Computed values

| formula | space group | system | theory | mean density of states in a window of roughly ±0.2 eV centred on EF [states/eV per atom] |
|---|---|---|---|---|
| Au3Ag2CuIn2 | Cm | (010) surface, 6.0 Å film | DFT-PBEsol | 0.341 |